Computed values

r2SCAN run on orthorhombic Cu2Zr in Cmcm finished: spectral reflectance R(λ) at 450 nm = 49 %, spectral reflectance R(λ) at 550 nm = 55 %, spectral reflectance R(λ) at 633 nm = 59 %, spectral reflectance R(λ) at 650 nm = 59 %
r2SCAN+rVV10 run on U3ScSb5 in P63/mcm finished: Drude plasma frequency = 2.55 eV, √⟨v_F²⟩ = 3.29 ×10⁵ m/s, resistivity–mean free path product (ρλ) = 33.9 ×10⁻¹⁶ Ω m², min. plasma freq. = 1.54 eV, largest intraband plasma frequency = 3.85 eV, ρλ product along the best axis = 17.2 ×10⁻¹⁶ Ω m²
r2SCAN run on i-MAX Al3C3Mo4Sc2 finished: density of states at the Fermi level = 0.60 per eV per atom
r2SCAN run on BaLaRh2N2 in P-4m2 finished: Drude plasma frequency = 4.54 eV, √⟨v_F²⟩ = 6.77 ×10⁵ m/s, resistivity–mean free path product (ρλ) = 16.4 ×10⁻¹⁶ Ω m², min. plasma freq. = 1.29 eV, largest intraband plasma frequency = 5.49 eV, ρλ product along the best axis = 11.3 ×10⁻¹⁶ Ω m²
r2SCAN+rVV10 run on orthorhombic CoCs2RhS4 in Fddd finished: me* along a = 4.6 m_e, electron m* (∥ c) = 7.6 m_e, electron effective mass along [010] = 7.8 m_e
r2SCAN run on tetragonal Mg2Ni9V in P4/mmm finished: site-resolved magnetic moment (V) = -0.24 μ_B
r2SCAN run on orthorhombic AuNbRhRu in Pmmm finished: elastic modulus c44 = 148 GPa, elastic modulus c55 = 160 GPa, elastic modulus c66 = 162 GPa
r2SCAN run on monoclinic Ca3O9Si2Zr in P21/c finished: electron effective mass m* = 17.00 m_e
r2SCAN run on Ti4Cr2Al3C3 in C2/c finished: average Bader volume per Ti atom = 9.7 Å^3, average Bader volume per Cr atom = 11.6 Å^3, average Bader volume per Al atom = 19.0 Å^3, average Bader volume per C atom = 11.5 Å^3
r2SCAN run on cubic AlCoFeNi in F-43m finished: reflectance dip wavelength = 530 nm, R at the reflectance dip = 47 %
r2SCAN run on SrAu11Ga in C2/m finished: ε″ (interband, 3 eV) = 8.7, ε″ (interband, 5 eV) = 5.0
r2SCAN run on HfIrPd2 in P4/mmm finished: ε″ (interband, 3 eV) = 33, ε″ (interband, 5 eV) = 11
r2SCAN run on trigonal GeHgO6Te in P312 finished: Te 5s orbital occupancy per atom = 0.7, Te 5s-band center vs. VBM (occupied states) = -9.85 eV, Te 5p orbital occupancy per atom = 1.3, Te 5p-band center vs. VBM (occupied states) = -5.47 eV, O 2p orbital occupancy per atom = 5.0, O 2p-band center vs. VBM (occupied states) = -2.80 eV
r2SCAN run on rhombohedral Li3O8PtSc3 in R-3m finished: ΔE(VB1–VB2) = 0.01 eV
r2SCAN+U run on orthorhombic Ba2MnO4 in Pnma finished: electron effective mass along [010] = 0.92 m_e, me* along a = 18 m_e
r2SCAN run on tetragonal CuIn4Ni in P4/mmm finished: elastic modulus c11 = 133 GPa, elastic modulus c12 = 57.6 GPa, elastic modulus c13 = 55.7 GPa, elastic modulus c33 = 134 GPa, elastic modulus c44 = 37.0 GPa, elastic modulus c66 = 41.8 GPa
r2SCAN run on monoclinic La2NNiPt in P21/m finished: elastic modulus c46 = 8.2 GPa
r2SCAN run on hexagonal BaMg6Y in P-6m2 finished: minimum Mg–Mg interatomic distance = 3.18 Å, closest Y–Mg contact distance = 3.36 Å, closest Ba–Mg contact distance = 3.46 Å
r2SCAN+rVV10 run on triclinic CaCl8HfLi2 in P-1 finished: atomisation energy per atom including spin-orbit effects = 4.12 eV per atom
r2SCAN+rVV10 run on C11H11CdNO5 in P-1 finished: E_form = -0.4 eV per atom
r2SCAN+rVV10 run on triclinic AgBr4Hg2In in P1 finished: density-of-states mass md* for holes = 0.98 m_e, effective valence band density of states (300 K) = 2.4e+19 cm⁻³, ΔE(VB1–VB2) = 1.55 eV
HSE06 run on trigonal AgNpO6Ti in P-31c finished: calculated minimum direct band gap = 1.95 eV, calculated energy gap including spin-orbit interaction = 1.57 eV, calculated SOC-corrected minimum direct gap = 1.63 eV
r2SCAN run on orthorhombic CaSiSr in Pnma finished: elastic modulus c11 = 64.9 GPa, elastic modulus c12 = 18.6 GPa, elastic modulus c13 = 19.7 GPa, elastic modulus c22 = 72.1 GPa, elastic modulus c23 = 29.9 GPa, elastic modulus c33 = 63.0 GPa
r2SCAN run on orthorhombic Al6Cu6In in Immm finished: average Bader volume per Cu atom = 16.5 Å^3, average Bader volume per In atom = 20.4 Å^3, average Bader volume per Al atom = 11.0 Å^3